Simulation summary

We ran PET-OMat-S (machine-learned potential) on the rubidium strontium lead bromide Rb<sub>2</sub>SrPbBr<sub>6</sub> in P2<sub>1</sub>/c (uniaxial strain ∥ [100]: -2.4%) and found that its cell volume per atom is 39.5 Å³ per atom. When the titanium platinum silicide TiPtSi in Pnma (+2.4% (100) biaxial strain) is calculated with DFT (PBE), the cell volume per atom is 15.4 Å³ per atom.